## hexagonal Ni2YSb (P6_3/mmc)
DFT-r2SCAN results
saturation magnetization: 0.060 T
spin polarization P at the Fermi energy: 24 %

## monoclinic SnPt2Ti2Ge (Pm)
DFT-r2SCAN results
NN Ti–Pt separation: 2.54 Å
NN Pt–Ge separation: 2.57 Å
NN Pt–Sn separation: 2.64 Å